Simulation summary

Formula & Space group & System & Functional & Remark & Result \\
\hline
LaAlO$_{3}$ (amorphous) & - & reaction La-O + H2O → La-OH + H-O of one molecule with one La-O bond, attack at the La of one LaO8 unit, on a typical 2.48 Å bond whose leaving O is shared by 4 La at 94°, 98° and 147° to it & rev-vdW-DF2 on r2SCAN+rVV10 geometries & barely checked against measurements; a learned potential made the glass; other bonds change too; probably about 0.2 eV too low, to judge by coupled cluster on molecules; the search is unsure in glasses with a metal; the attacked bond doesn't fully break & transition-state energy (relative to the free gas and the empty glass) 0.10 eV; activation barrier (from the molecule's lowest state beside the bond) 0.17 eV \\
GaN & - & Cl$_\text{N}$, direction-averaged, q = +2, n$_{def}$ = 1e20 cm⁻³, carrier-phonon scattering not included & HSE06 (partly with r2SCAN force constants) + T-matrix and Boltzmann transport & the same calculation in r2SCAN missed its lab check on dopants that give free carriers; the defect's scattering is probably a little low & reduction of the lattice thermal conductivity at 300 K 48 %; added thermal resistivity at 300 K 3.9 m K/kW \\
Sc3NiC4 & Immm & r2SCAN structure, axes a < b < c & r2SCAN + Boltzmann transport with a constant mean free path & this method missed its lab check; the mean Hall coefficient's sign depends on the scattering that is assumed; the bands' parts of the mean Hall coefficient nearly cancel, so unequal scattering could change even its sign; so anisotropic that a polycrystal's value can lie far from the mean & ordinary weak-field Hall coefficient at 295 K (negative if electron-like) (field along a) -5.46 ×10⁻¹⁰ m³/C; ordinary weak-field Hall coefficient at 295 K (negative if electron-like) (field along b) 0.104 ×10⁻¹⁰ m³/C; ordinary weak-field Hall coefficient at 295 K (negative if electron-like) (field along c) 3.41 ×10⁻¹⁰ m³/C; ordinary weak-field Hall coefficient at 295 K (negative if electron-like) (averaged over directions) -0.651 ×10⁻¹⁰ m³/C \\
Si-O bond breaking by HF$_{2}$⁻(aq) in SiO$_{2}$ modeled as a Si(OH)$_{3}$-OSiH$_{3}$ cluster & - & explicit solvation by 2 further H2O, 1 mol dm⁻³ etchant, by an associative mechanism & ωB97M-V/SMD//B3LYP-D4 & this method missed its lab check & gas-phase electronic part of the Gibbs energy barrier at 25 °C -81.5 kJ/mol; continuum solvation part of the Gibbs energy barrier at 25 °C 51.5 kJ/mol; zero-point part of the Gibbs energy barrier at 25 °C 15.6 kJ/mol; thermal enthalpy part of the Gibbs energy barrier at 25 °C -2.7 kJ/mol; entropic (-TΔS) part of the Gibbs energy barrier at 25 °C 57.7 kJ/mol \\
a-InGaZnO$_{4}$ (cooling rate 270 K/ps) & - & In atom (bonded to 6 O at 2.07 to 2.35 Å), quenched structure 6, no defects & LAK on r2SCAN geometries & such values missed their lab check, which had only other elements; a learned potential made the glass & quadrupole coupling C_Q of ¹¹⁵In 272 MHz \\
Mo(OH)Cl$_{4}$(a) → MoOCl$_{4}$(a) + H(a) on the Si-terminated (112) face of the tetragonal polymorph of MoSi$_{2}$ & - & - & rev-vdW-DF2 & - & O-H distance in the transition state (breaking bond) 1.21 Å; magnitude of the transition state's imaginary frequency (rigid slab) 1051 cm-1; net Bader charge on the adsorbate in the transition state -1.46 e; zero-point correction to the forward barrier -0.18 eV \\
a-In$_{2}$O$_{3}$ & - & O atom (neighbours In at 2.15 Å (which has 5 O), In at 2.15 Å (5 O), In at 2.18 Å (5 O), In at 2.41 Å (5 O)), quenched, defect-free, sample ID 2, 1 eV broadening applied, energy calibrant: measured ZnO peak & LAK with a full core hole on r2SCAN geometries & such values missed their lab check; a learned potential made the glass & onset of the O K-edge absorption (where the cross-section reaches 0.25 Mb) 531.18 eV; centroid of the O K-edge absorption (over 528 to 548 eV) 538.52 eV; peak energy of the O K-edge absorption (1st of 3 peaks) 532.8 eV; peak energy of the O K-edge absorption (2nd of 3 peaks) 537.9 eV; peak energy of the O K-edge absorption (3rd of 3 peaks) 544.4 eV \\
sinoite (Si$_{2}$N$_{2}$O) & - & Ni$_\text{Si}$, most favourable atomic arrangement for each defect charge & DD-r2SCAN & not checked against measurements & transition level above valence band (-1/-2) 4.04 eV; pressure coefficient of the transition level's height above the valence band (-1/-2) 33 meV/GPa; pressure coefficient of the transition level's depth below the conduction band (-1/-2) 30 meV/GPa \\